ThBiTe (space group Cmcm, orthorhombic)
functional: r2SCAN+rVV10
bandwidth of hyperbolic dispersion: 0.70 eV
C* (CIE L*C*h): 6
perceptual lightness L*: 71
a* (+ red, − green): -1
b* component in CIE L*a*b* color space: -6
minimum ħω_p over polarizations: 0.56 eV

Sr₂Sb (space group I4/mmm, tetragonal)
functional: r2SCAN+rVV10
bandwidth of hyperbolic dispersion: 0.13 eV
C* (CIE L*C*h): 13
perceptual lightness L*: 63
a* (+ red, − green): -1
b* component in CIE L*a*b* color space: -13
α_sol (flat surface): 70 %